tetragonal V2Ru (I4/mmm, No. 139) was studied in HSE06 hybrid DFT, where its incompressibility equals 271 GPa.

Sn5Se2I6 (C2/m) (on the lattice of Pb5Se2I6) was studied in HSE06 hybrid DFT, where its calculated band-gap energy equals 1.8 eV.

rhombohedral Y4Zn3Ga (R-3m, No. 166) was studied in r2SCAN meta-GGA, where its cell length a equals 5.039 Å, its cell parameter along the c axis equals 24.74 Å, its density equals 5.689 g cm⁻³, its nearest-neighbor distance averaged over all atoms equals 3.060 Å, its distance from yttrium to the closest atom in its first coordination shell equals 3.033 Å and its longest Y–X distance (X = first-shell neighbor) equals 3.155 Å.

trigonal Sr6Pt2Au (P-31m, No. 162) was studied in r2SCAN meta-GGA, where its formation enthalpy equals -0.7 eV atom⁻¹.

Within r²SCAN+D3(BJ), monoclinic C4H12Cl2PtS2 (P21/c, No. 14) (at p = 1.5 GPa) is found to have a V/N of 10 Å³/atom.

Within AM05, tetragonal RbCl2 (I4/mmm, No. 139) ((110) in-plane biaxial strain of +3%, no out-of-plane cell relaxation) is found to have a hole conductivity effective mass (directional harmonic mean) of 2.598 m_0, an E(ε) − E(0) of 4.518 meV per atom and an average in-plane stress (tensile positive) of 0.618 GPa.

Within DFT (PBEsol), L10 CoPt (-2.25% (001) biaxial strain) (remark: doubtful) is found to have an E(ε) − E(0) of 18.20 meV per atom.

Within r2SCAN meta-GGA, trigonal Mg2Y3Al (P-3m1, No. 164) is found to have a formation enthalpy of -0.3 eV atom⁻¹.

rhombohedral InGaAl5N7 (R3m, No. 160) was studied in r2SCAN meta-GGA, where its V/N equals 11 Å³/atom.

Within DFT (PBEsol), rhombohedral Na3Ag3Sb2 (R-3m, No. 166) is found to have a formation enthalpy of -0.2 eV atom⁻¹.

Within PET-OMAD-S (machine-learned potential), Rb3K2LiSb2 (R-3m) is found to have a formation enthalpy of -0.4 eV atom⁻¹.

Within DFT (PBEsol), orthorhombic In4AlP3As2 (Imm2, No. 44) is found to have an electron band mass of 0.05 m_0.